Computed values

When InGaN2 in R3m is calculated with PET-MAD-S 1.6 (machine-learned potential), the V/N is 13 Å³ per atom.